DFT results

BaCaMgZn (F-43m, cubic), neutral calcium-on-magnesium antisite (CaMg), 32-atom cell by HISS -> density of states within about 0.4 eV of the Fermi level 0.742 states/eV per atom
LaPt2Zn2 (P4/mmm, tetragonal), neutral zinc self-interstitial (Zn_i), 30-atom cell by HSE06 -> density of states within about 0.4 eV of the Fermi level 0.390 states/eV per atom